{"compound": "ZnCuSc2", "space_group": "P4/mmm", "method": "r2SCAN", "Sc 3d PDOS at EF (states/eV/Sc atom)": 0.85, "Cu 3d PDOS at EF (states/eV/Cu atom)": 0.095, "Zn 3d PDOS at EF (states/eV/Zn atom)": 0.016}